According to r2SCAN+SOC, tetragonal VNb2Mn3 intermetallic in P4/mmm, #123 (on the lattice of TaNb2Mn3) has an average DOS within approximately ±0.2 eV of the Fermi level of 0.313 states/eV per atom.
At the optPBE-vdW level, rhombohedral Ba2PdCu intermetallic in R3m, #160 shows an average DOS within approximately ±0.2 eV of the Fermi level of 0.877 states/eV per atom and a Fermi-surface average of vF of 3.298 10⁵ m/s.
At the TM level, tetragonal niobium ruthenium silicide (NbRuSi) in I4mm, #107 shows an average DOS within approximately ±0.2 eV of the Fermi level of 0.619 states/eV per atom and a Fermi-surface average of vF of 3.807 10⁵ m/s.
According to MS0, orthorhombic ordered LaAl0.5Ga0.5 in Amm2, #38 (on the lattice of La2AlSi) has an average DOS within approximately ±0.2 eV of the Fermi level of 0.829 states/eV per atom and a Fermi-surface average of vF of 2.568 10⁵ m/s.